1. hexagonal boron nitride, pair made of substitutional silicon on the boron site and substitutional beryllium on the boron site, at the measured lattice, charge -1, spin 1/2, about C1 symmetry, nucleus: B with 3 N at 1.40 to 1.47 Å, 2.54 Å from the atom with the most spin: HSE (remark: this charge is never the stable one) e²qQ/h for ¹¹B 3.74 MHz, asymmetry of the EFG tensor 0.24, ∫(ρ↑ − ρ↓) dV over the atom's Voronoi cell 0.012 electrons, net p-electron spin within the atom's projector augmented-wave sphere 0.005 electrons